Computed values

At the B3LYP-D4/C-PCM with 12 explicit outer waters level, the uncharged aqueous species [Zr(C<sub>2</sub>H<sub>5</sub>O<sub>2</sub>)(OH)<sub>3</sub>(H<sub>2</sub>O)] (octahedral, singlet, ligand bound by 1 alcohol O and 1 alcohol OH, protonated at coordinated alcohol O; ligand, in any protonation state: ethylene glycol) shows a mean bond length from Zr to the ligand's alcohol O of 2.100 Å, a mean bond length from Zr to the ligand's alcohol OH of 2.314 Å, a mean bond length from Zr to hydroxide of 2.036 Å, a mean bond length from Zr to water of 2.300 Å, a number of hydrogen bonds donated to the outer waters of 6 and a number of hydrogen bonds accepted from the outer waters of 6.